DFT results

We ran vdW-DF on tetragonal Cu3 Ni1 Ti2 W2 in I4mm and found that its density of states within about 0.2 eV of the Fermi level is 1.133 states/eV per atom.